DFT results

HSE06 hybrid DFT run on aluminum nitride, complex of an Al-site vacancy and an Y dopant on an Al site, spin-polarized, total moment 2 μB at charge state -1 and 1 μB at charge state -2, not the lowest-energy structure but a metastable one at charge state -2 finished: ΔQ in the one-dimensional configuration coordinate diagram (-1/-2) = 1.70 amu^½ Å, largest shift in atomic position between the relaxed -1 and -2 charge states = 0.30 Å
rev-vdW-DF2 run on the reaction Ir(cyclo[CH2CHCHCHCHCH])(MeCp)* → Ir(MeCp)* + cyclo[CH2CHCHCHCHCH]* on Ir(111) (remark: the barrier may be far too high, as the path may not begin at the reactant's lowest pose) finished: breaking Ir-C bond distance at the TS = 2.55 Å, magnitude of the imaginary vibrational wavenumber at the saddle point, slab kept rigid = 131 1/cm, net Bader charge of the adsorbate at the transition state = 0.11 e, ZPE difference between transition state and initial state = 0.03 eV